According to r2SCAN+rVV10, Mg3NTe2 (space group Pmm2) has a calculated minimum vertical gap between the valence and conduction bands of 1.59 eV.

According to r2SCAN, SrGaS3 (space group P2_1/c, no. 14) has a calculated minimum vertical gap between the valence and conduction bands of 2.04 eV.

According to HSE06, Na3FeN2 (space group Ia-3) has a calculated minimum vertical gap between the valence and conduction bands of 2.13 eV.

According to HSE06, MgBe10C4N2 (space group R-3m) has a calculated minimum vertical gap between the valence and conduction bands of 4.55 eV.

At the HSE06 level, ThTe2I2 (space group P-1, no. 2) shows a calculated minimum vertical gap between the valence and conduction bands of 2.04 eV.

According to r2SCAN, Y2CoTi2N5 (space group P-1, no. 2) has a calculated minimum vertical gap between the valence and conduction bands of 0.19 eV.

At the PBE0 level, Rb3LaF6 (space group P2_1/c, no. 14) shows a calculated minimum vertical gap between the valence and conduction bands of 8.76 eV, a density ρ of 3.71 g/cm3 and a ΔE vs. competing phases of 17 meV atom⁻¹.

At the r2SCAN level, CdGa2ZrO6 (space group C2/c, no. 15) shows a calculated minimum vertical gap between the valence and conduction bands of 1.95 eV.